Calculations on LiInGaCl5 (C2/c) with r2SCAN+rVV10 yield an electrons per atom (filled shells, In 5s) of 1.9, a band centre from the valence band top (filled shells, In 5s) of -1.67 eV, an electrons per atom (filled shells, In 5p) of 0.7, an electrons per atom (filled shells, Ga 4s) of 0.9, a band centre from the valence band top (filled shells, Ga 4s) of -9.15 eV and an electrons per atom (filled shells, Ga 4p) of 1.5.
Calculations on ZnMoN2 (P63mc) with r2SCAN yield an electrons per atom (filled shells, Zn 3d) of 9.9, a band centre from the valence band top (filled shells, Zn 3d) of -8.28 eV, an electrons per atom (filled shells, Mo 4d) of 4.3, a band centre from the valence band top (filled shells, Mo 4d) of -4.39 eV, an electrons per atom (filled shells, N 2p) of 4.3 and a band centre from the valence band top (filled shells, N 2p) of -5.15 eV.
With r2SCAN, we obtain for LaYCo3 (Cmcm) an electrons per atom (filled shells, Co 3d) of 7.8 and a band centre from the Fermi level (filled shells, Co 3d) of -2.32 eV.
Calculations on intermetallic YAg6Sn6 (Immm) with r2SCAN yield an electrons per atom (filled shells, Sn 5p) of 2.8 and a band centre from the Fermi level (filled shells, Sn 5p) of -3.30 eV.
Calculations on Ba3Pt2Sn3 (Cmcm) with r2SCAN yield an electrons per atom (filled shells, Ba 5p) of 6.0, a band centre from the Fermi level (filled shells, Ba 5p) of -13.94 eV, an electrons per atom (filled shells, Pt 5d) of 9.2, a band centre from the Fermi level (filled shells, Pt 5d) of -3.12 eV, an electrons per atom (filled shells, Sn 5s) of 1.6 and a band centre from the Fermi level (filled shells, Sn 5s) of -7.21 eV.
Calculations on C14 Laves phase YbCd2 with r2SCAN yield an electrons per atom (filled shells, Yb 5d) of 2.3, a band centre from the Fermi level (filled shells, Yb 5d) of -2.28 eV, an electrons per atom (filled shells, Yb 4f) of 13.8, a band centre from the Fermi level (filled shells, Yb 4f) of -0.33 eV, an electrons per atom (filled shells, Cd 4d) of 9.9 and a band centre from the Fermi level (filled shells, Cd 4d) of -9.16 eV.
Calculations on lanthanum zinc germanide (La6ZnGe2) (Immm) with r2SCAN yield an electrons per atom (filled shells, La 5d) of 2.2, a band centre from the Fermi level (filled shells, La 5d) of -1.27 eV, an electrons per atom (filled shells, La 4f) of 0.1, a band centre from the Fermi level (filled shells, La 4f) of -1.01 eV, an electrons per atom (filled shells, Zn 3d) of 9.9 and a band centre from the Fermi level (filled shells, Zn 3d) of -6.95 eV.
With r2SCAN+U, we obtain for La3Cr2AmV2O12 (P2) an electrons per atom (filled shells, La 5d) of 1.1, a band centre from the valence band top (filled shells, La 5d) of -4.80 eV, an electrons per atom (filled shells, La 4f) of 0.2, a band centre from the valence band top (filled shells, La 4f) of -3.55 eV, an electrons per atom (filled shells, Cr 3d) of 4.1 and a band centre from the valence band top (filled shells, Cr 3d) of -3.35 eV.
Calculations on intermetallic HfPt12In3 (P4/mmm) with r2SCAN yield an electrons per atom (filled shells, In 5p) of 2.1 and a band centre from the Fermi level (filled shells, In 5p) of -4.70 eV.
With r2SCAN+U+rVV10, we obtain for calcium manganese iodide (CaMn5I12) (C2/m) an electrons per atom (filled shells, Mn 3d) of 5.3, a band centre from the valence band top (filled shells, Mn 3d) of -3.87 eV, an electrons per atom (filled shells, I 5p) of 5.5 and a band centre from the valence band top (filled shells, I 5p) of -1.88 eV.
With r2SCAN+rVV10, we obtain for AsPO4 (P2_1/m) an electrons per atom (filled shells, As 4s) of 1.6, a band centre from the valence band top (filled shells, As 4s) of -6.94 eV, an electrons per atom (filled shells, As 4p) of 1.6, a band centre from the valence band top (filled shells, As 4p) of -4.73 eV, an electrons per atom (filled shells, P 3p) of 1.1 and a band centre from the valence band top (filled shells, P 3p) of -5.61 eV.
Calculations on niobium nickel silicide (Nb3NiSi3) (C2/m) with r2SCAN yield an electrons per atom (filled shells, Nb 4d) of 4.4, a band centre from the Fermi level (filled shells, Nb 4d) of -2.88 eV, an electrons per atom (filled shells, Ni 3d) of 8.9, a band centre from the Fermi level (filled shells, Ni 3d) of -2.87 eV, an electrons per atom (filled shells, Si 3p) of 2.8 and a band centre from the Fermi level (filled shells, Si 3p) of -4.46 eV.
Calculations on radium uranium sulfide (RaUS3) (Pnma) with r2SCAN+rVV10 yield an electrons per atom (filled shells, U 6d) of 2.5, an electrons per atom (filled shells, U 5f) of 2.9, a band centre from the valence band top (filled shells, U 5f) of -0.92 eV, an electrons per atom (filled shells, S 3p) of 4.7 and a band centre from the valence band top (filled shells, S 3p) of -2.81 eV.
Calculations on Cs6AuH3F2 (C2/m) with r2SCAN+rVV10 yield an electrons per atom (filled shells, Cs 5p) of 6.0, a band centre from the valence band top (filled shells, Cs 5p) of -8.28 eV, an electrons per atom (filled shells, Au 5d) of 9.9, a band centre from the valence band top (filled shells, Au 5d) of -2.26 eV, an electrons per atom (filled shells, H 1s) of 1.6 and a band centre from the valence band top (filled shells, H 1s) of -0.37 eV.
Calculations on UPd5Al2 (I4/mmm) with r2SCAN yield an electrons per atom (filled shells, Al 3p) of 2.2 and a band centre from the Fermi level (filled shells, Al 3p) of -4.17 eV.
With r2SCAN, we obtain for scandium cobalt phosphide (ScCo2P2) (I4/mmm) an electrons per atom (filled shells, Sc 3d) of 2.0, a band centre from the Fermi level (filled shells, Sc 3d) of -2.85 eV, an electrons per atom (filled shells, Co 3d) of 8.0, a band centre from the Fermi level (filled shells, Co 3d) of -2.41 eV, an electrons per atom (filled shells, P 3p) of 3.7 and a band centre from the Fermi level (filled shells, P 3p) of -5.60 eV.
With r2SCAN+rVV10, we obtain for C13H10Cl2O3S (P-1) an electrons per atom (filled shells, S 3p) of 1.4, a band centre from the valence band top (filled shells, S 3p) of -7.08 eV, an electrons per atom (filled shells, Cl 3p) of 5.1 and a band centre from the valence band top (filled shells, Cl 3p) of -2.79 eV.
With r2SCAN, we obtain for intermetallic MnRhGa2 (P4/mmm) an electrons per atom (filled shells, Ga 4p) of 2.2 and a band centre from the Fermi level (filled shells, Ga 4p) of -4.25 eV.
Calculations on LaPtAu4 (R3m) with r2SCAN yield an electrons per atom (filled shells, La 5d) of 2.2, a band centre from the Fermi level (filled shells, La 5d) of -3.71 eV, an electrons per atom (filled shells, La 4f) of 0.2, a band centre from the Fermi level (filled shells, La 4f) of -2.86 eV, an electrons per atom (filled shells, Pt 5d) of 9.1 and a band centre from the Fermi level (filled shells, Pt 5d) of -3.02 eV.
With r2SCAN+rVV10, we obtain for C14H12Br2O6Zn (C2/c) an electrons per atom (filled shells, O 2p) of 4.9, a band centre from the valence band top (filled shells, O 2p) of -3.68 eV, an electrons per atom (filled shells, Br 4p) of 5.0 and a band centre from the valence band top (filled shells, Br 4p) of -1.89 eV.
With r2SCAN, we obtain for KLiSi2O5 (P2_1) an electrons per atom (filled shells, K 3p) of 6.0, a band centre from the valence band top (filled shells, K 3p) of -11.25 eV, an electrons per atom (filled shells, Si 3p) of 0.9, a band centre from the valence band top (filled shells, Si 3p) of -4.45 eV, an electrons per atom (filled shells, O 2p) of 5.2 and a band centre from the valence band top (filled shells, O 2p) of -2.48 eV.
Calculations on intermetallic DyIrIn (P-62m) with r2SCAN yield an electrons per atom (filled shells, Dy 5d) of 2.1, a band centre from the Fermi level (filled shells, Dy 5d) of -2.67 eV, an electrons per atom (filled shells, Ir 5d) of 8.2, a band centre from the Fermi level (filled shells, Ir 5d) of -2.37 eV, an electrons per atom (filled shells, In 5s) of 1.1 and a band centre from the Fermi level (filled shells, In 5s) of -6.15 eV.
With r2SCAN+U, we obtain for cobalt iron chromium oxide (CoFeCrO4) (Imma) an electrons per atom (filled shells, Co 3d) of 7.2, a band centre from the valence band top (filled shells, Co 3d) of -2.70 eV, an electrons per atom (filled shells, Fe 3d) of 5.8, a band centre from the valence band top (filled shells, Fe 3d) of -5.92 eV, an electrons per atom (filled shells, Cr 3d) of 4.1 and a band centre from the valence band top (filled shells, Cr 3d) of -2.51 eV.
With r2SCAN, we obtain for intermetallic LaCo3Ga2 (P6/mmm) an electrons per atom (filled shells, La 5d) of 2.4, a band centre from the Fermi level (filled shells, La 5d) of -2.86 eV, an electrons per atom (filled shells, La 4f) of 0.2, a band centre from the Fermi level (filled shells, La 4f) of -1.76 eV, an electrons per atom (filled shells, Co 3d) of 7.8 and a band centre from the Fermi level (filled shells, Co 3d) of -2.16 eV.